{"compound": "palladium gold fluoride (PdAuF6)", "space_group": "P-1", "system": "at a temperature of 300 K", "method": "r2SCAN+rVV10", "cutoff frequency for 50% of the phonon heat transport in 100 nm grains [cm⁻¹]": 53, "cutoff frequency for 90% of the phonon heat transport in 100 nm grains [cm⁻¹]": 283}
{"compound": "magnesium zinc iron oxide (Mg30ZnFeO32)", "space_group": "P4/mmm", "system": "at a temperature of 300 K", "method": "r2SCAN+U", "cutoff frequency for 50% of the phonon heat transport in 100 nm grains [cm⁻¹]": 191, "cutoff frequency for 90% of the phonon heat transport in 100 nm grains [cm⁻¹]": 422}
{"compound": "strontium hafnium oxide (Sr4HfO6)", "space_group": "R-3c", "system": "at a temperature of 600 K", "method": "DFT-r2SCAN", "cutoff frequency for 50% of the phonon heat transport in 100 nm grains [cm⁻¹]": 62, "cutoff frequency for 90% of the phonon heat transport in 100 nm grains [cm⁻¹]": 253}
{"compound": "α-ThCl4", "system": "at a temperature of 600 K", "method": "r2SCAN+rVV10", "cutoff frequency for 50% of the phonon heat transport in 100 nm grains [cm⁻¹]": 32, "cutoff frequency for 90% of the phonon heat transport in 100 nm grains [cm⁻¹]": 97}
{"compound": "manganese chromium oxide (MnCrO4)", "space_group": "Cmcm", "system": "at a temperature of 600 K", "method": "r2SCAN+U", "cutoff frequency for 50% of the phonon heat transport in 100 nm grains [cm⁻¹]": 87, "cutoff frequency for 90% of the phonon heat transport in 100 nm grains [cm⁻¹]": 195}
{"compound": "Ga2MgSiN4", "space_group": "I-42m", "system": "at a temperature of 300 K", "method": "DFT-r2SCAN", "cutoff frequency for 50% of the phonon heat transport in 100 nm grains [cm⁻¹]": 148, "cutoff frequency for 90% of the phonon heat transport in 100 nm grains [cm⁻¹]": 287}
{"compound": "half-Heusler PdScSb", "system": "at a temperature of 300 K", "method": "DFT-r2SCAN", "cutoff frequency for 50% of the phonon heat transport in 100 nm grains [cm⁻¹]": 81, "cutoff frequency for 90% of the phonon heat transport in 100 nm grains [cm⁻¹]": 150}
{"compound": "Gd2Si2O7", "space_group": "P-1", "system": "at 600 K", "method": "DFT-r2SCAN", "cutoff frequency for 50% of the phonon heat transport in 100 nm grains [cm⁻¹]": 72, "cutoff frequency for 90% of the phonon heat transport in 100 nm grains [cm⁻¹]": 406}
{"compound": "chromium tin selenide (CrSnSe3)", "space_group": "P21/m", "system": "at a temperature of 300 K", "method": "r2SCAN+rVV10", "cutoff frequency for 50% of the phonon heat transport in 100 nm grains [cm⁻¹]": 49, "cutoff frequency for 90% of the phonon heat transport in 100 nm grains [cm⁻¹]": 113}
{"compound": "mercury beryllium sulfide (HgBeS2)", "space_group": "Pna21", "system": "at a temperature of 300 K", "method": "DFT-r2SCAN", "cutoff frequency for 50% of the phonon heat transport in 100 nm grains [cm⁻¹]": 58, "cutoff frequency for 90% of the phonon heat transport in 100 nm grains [cm⁻¹]": 232}
{"compound": "double perovskite TaAlSr2O6", "system": "at a temperature of 300 K", "method": "DFT-r2SCAN", "cutoff frequency for 50% of the phonon heat transport in 100 nm grains [cm⁻¹]": 166, "cutoff frequency for 90% of the phonon heat transport in 100 nm grains [cm⁻¹]": 380}
{"compound": "ZnLaAsO", "space_group": "R-3m", "system": "at a temperature of 300 K", "method": "DFT-r2SCAN", "cutoff frequency for 50% of the phonon heat transport in 100 nm grains [cm⁻¹]": 68, "cutoff frequency for 90% of the phonon heat transport in 100 nm grains [cm⁻¹]": 135}